Calculated properties

IrPt2PdSi4 (Pm), +2% biaxial strain in the (010) plane, other dimensions held by r²SCAN -> average distance from each atom to its closest neighbor 2.433 Å, shortest bond length from Pt to its first coordination sphere 2.437 Å, d_max from Pt to its first coordination shell 3.017 Å
Sr2CuPBi (No. 11) by GGA-PBEsol -> formation energy -0.71 eV/atom
Mg3Zn3S5Se (No. 1), [100] axis strained uniaxially by -2.4% by PET-OMAD-S (machine-learned potential) -> elastic strain energy 2.372 meV/atom, σ_uniaxial (tensile > 0) -1.435 GPa
Ge8SiC7 (No. 156), ε_biax = -0.8% in the (0001) plane by DFT-LDA -> calculated E_gap 0.00 eV
Ta2Zr2S6TeSe (Cm) by r²SCAN -> mean distance between the Zr site and its first-shell neighbors 2.737 Å
Cd6S5Se (No. 157) by GGA-PBEsol -> volume per atom 25.1 Å³ per atom
ScNi5 (P6/mmm), +2.25% shear strain between [1-100] and [11-20] by GGA-PBEsol -> net spin moment 0.21 μB per atom
Zr2TiCo3Cu6 (No. 69), ε_biax = -0.8% in the (001) plane by r²SCAN -> volume per atom 12.9 Å³ per atom
RbBrF (I4/mmm), on the lattice of RbClF by M06-2X -> calculated E_gap 6.61 eV
KTmO2 (No. 166) by r²SCAN -> formation energy -2.90 eV/atom
Ca3HgO (No. 221) by r²SCAN -> bulk modulus K 56 GPa
NaBaHgBi (No. 216), ε_biax = +1.5% in the (111) plane by LMBJ -> direction-averaged hole mass mh (harmonic mean) 0.599 m_e
Nb3Ni4 (No. 139), ε_biax = +1.5% in the (110) plane by r²SCAN -> calculated E_gap 0.00 eV
CTe2 (carbon ditelluride) (No. 72), input structure in space group C2/c by HSE -> calculated direct band gap 0.743 eV
La2LiAuIn4 (Amm2) by GGA-PBEsol -> formation energy -0.52 eV/atom
In3AlAs2Sb2 (No. 115), [100] axis strained uniaxially by +2.4% by HSE -> calculated E_gap 0.44 eV